1. SiO2(101) (α-cristobalite, 4.9 single silanols/nm²), band of the Si-O stretch of OH bonded to Hf and Si (mixed with the motion of the slab's own bonds; one mode per cell) at the reacting site before the step O-HfCl3* + N2H4 → O-HfCl2(NHNH2)* + HCl (earlier: HfCl4 binds at O-H and loses Cl as HCl), A_cell = 1.6 nm²: r2SCAN+rVV10 (remark: such values missed their lab check in r2SCAN+rVV10; less sure, as it couples to atoms that were held) harmonic vibrational frequency 830 cm^-1, harmonic frequency with H replaced by D 809 cm^-1
2. neutral complex [Ru(C2O4)(OH)(H2O)3] in water, octahedral, doublet, ligand bound by 2 carboxyl O; ligand, in any protonation state: oxalate: ωB97M-V/SMD//B3LYP-D4 with 12 explicit outer waters sum of IAO charges on the outer-shell water molecules 0.27 e
3. monoclinic (P21/c) HfO2 with Er on 6.25% of the cation sites and compensating vacancies on 1.56% of the O sites, stress-free, one quasi-random Hf30Er2O63 cell: DFT (LDA) (remark: not checked against measurements) shortest edge length of the pseudo-cubic unit cell 5.082 angstrom, intermediate pseudocubic lattice parameter 5.146 angstrom, largest pseudocubic lattice parameter 5.239 angstrom
4. non-crystalline InGaZnO4, Ga atom (neighbours O at 1.80, 1.86 and 1.98 Å; H at 1.55 Å; nearest metal Zn at 2.77 Å; 1.55 Å from the defect) at an O vacancy holding one H (charge -1; as H on metal; the missing O was bonded to 2 Ga and 1 Zn; nearest metals Ga at 1.6 Å, Zn at 1.6 Å, Ga at 1.9 Å, Zn at 3.6 Å and Ga at 3.8 Å): DFT (r2SCAN) (remark: not checked against measurements; a learned potential made the glass; metals trap two of the electrons, and in HSE06 such forms are almost never as stable as charge +1; includes a lasting rearrangement of the glass; without the cell's charged background, about 0.2 eV higher per unit of positive charge; with the core hole its sign may differ) Ga 1s binding energy shift in the initial-state approximation, relative to the Ga mean in the pristine film -0.03 eV, initial-state contribution to the Ga 1s binding energy shift, referenced to the same atom with no defect present 0.05 eV
5. N(CH3)3 adsorbate on Mo(110): rev-vdW-DF2 (remark: this method missed its lab check on binding energies) harmonic free energy of adsorption at 10 Pa and 200 °C 0.08 eV, harmonic free energy of adsorption at 10 Pa and 300 °C 0.33 eV, harmonic free energy of adsorption at 10 Pa and 400 °C 0.57 eV
6. PtTl2 (I4/mcm, No. 140), r2SCAN-relaxed structure: PBEsol + Boltzmann transport with a constant mean free path (remark: the same calculation in r2SCAN missed its lab check) nH(295 K) from the magnitude of the mean Hall coefficient 1.68 ×10²² cm⁻³, Hall mobility at 295 K divided by the mean free path in nm 2.33 cm²/(V s)
7. amorphous SiOCN containing 11 atomic percent hydrogen (modeled as Si40O40N18C10H14), reaction Si-O + HF → Si-F + H-O of one molecule with one Si-O bond, at one 1.65 Å bond picked for a low transition state, with the attacked Si bonded to 1 O, 2 N and 1 C, and the leaving O to 2 Si at an angle of 121° to the bond: r2SCAN on r2SCAN+rVV10 geometries (remark: the same calculation in r2SCAN+rVV10 missed its lab check on reaction energies; the glass is a bond-switching model) product-state energy with the free molecule plus empty glass as the zero of energy (negative = more stable) -0.20 eV
8. gaseous TiCl(NH2)2, name: diamidochlorotitanium: ωB97X-D3(BJ) distance between Ti and Cl 2.242 angstrom, centre-to-ligand Ti–N distance 1.894 angstrom, chlorine–titanium–nitrogen angle 121 degrees, N-Ti-N bond angle 118 degrees
9. 1:1 complex formation in water (SbF(OH)2(H2O) + HF ⇄ SbF2(OH)(H2O)2): ωB97M-V/SMD//B3LYP-D4 with 12 explicit outer waters (remark: not checked against measurements, and ωB97M-V/SMD's mean absolute error on binding constants is 1.8 log units; a structure keeps a stray imaginary mode) decimal logarithm of the equilibrium constant K at 25 °C 3.9, ΔrG⦵(25 °C) -22.4 kJ mol⁻¹
10. amorphous indium gallium zinc oxide with an atomic ratio of In:Ga:Zn = 2:1:2, Ga atom (neighbours O at 1.84, 1.85, 1.88 and 1.90 Å; nearest metal Zn at 2.89 Å; 3.3 Å from the defect) at an O vacancy (charge +2; the missing O was bonded to 2 In, 1 Ga and 1 Zn; nearest metals Zn at 1.9 Å, Ga at 2.0 Å, In at 2.4 Å, In at 2.6 Å and Ga at 3.3 Å): HSE06 on r2SCAN geometries (remark: such values missed their lab check; a learned potential made the glass) ⁷¹Ga quadrupolar coupling constant C_Q 18.9 MHz, asymmetry parameter η of the electric field gradient tensor 0.55
11. monoclinic hafnia, tellurium incorporated on the oxygen sublattice, oxygen site having 3 hafnium neighbours, mean distance 2.08 Å, excess of spin-up over spin-down worth 1 μB at charge +3 and 0 μB at charge +2, charge +3 relaxed to a metastable form: hybrid DFT (HSE06) (remark: it has rearranged away from the named sites; one charge is never the lowest (negative U); such energies were too low in their lab check) vertical photoluminescence energy for electron capture at charge +3 2.85 eV, vertical excitation energy from the defect level to the CBM, initial charge state +2 4.82 eV
12. Si (Fd-3m), interstitial Fe at the extrinsic stacking fault on (111), charge 0: r2SCAN (VASP) Bader charge of Fe at the lowest-energy site in or adjacent to the fault -0.1 e, closest iron–silicon contact at the energetically preferred site in or adjoining the fault 2.196 angstrom, net atomic charge of Fe from Bader analysis, far from the fault 0.2 e, distance from Fe to its nearest Si neighbor in the bulk-like region far from the fault 2.390 angstrom, defect relaxation volume away from the fault, in the bulk-like region 0.3 Å³